DFT results

According to HSE06 on r²SCAN geometries, an O atom (bonded to 3 Ga; 2.80 Å from the defect) at interstitial H (charge -1; as a hydroxyl; nearest metals Ga at 2.3 Å, Ga at 2.5 Å, Ga at 2.5 Å, Ga at 2.6 Å and Ga at 2.7 Å) in amorphous oxide with a metal composition of In:Ga:Zn = 1:4:1 (remark: such values missed their lab check; a learned potential made the glass; it may ionize in a larger cell; metals trap two of the electrons, and in HSE06 such forms are almost never as stable as charge +1) has a NQCC C_Q for ¹⁷O of 5.47 MHz.
At the r2SCAN level, an O atom (bonded to 1 Ga and 3 Zn; to 2 Ga and 2 Zn without the defect; 2.33 Å from the defect) at an O vacancy (charge +2; the missing O was bonded to 4 Zn; nearest metals Zn at 1.9 Å, Zn at 2.0 Å, Zn at 2.2 Å, Zn at 2.5 Å and Zn at 3.4 Å) in amorphous oxide with a metal composition of In:Ga:Zn = 1:1:4 (remark: such values missed their lab check; a learned potential made the glass; includes a lasting rearrangement of the glass) shows a NQCC C_Q for ¹⁷O of -3.94 MHz and a ηQ of 0.60.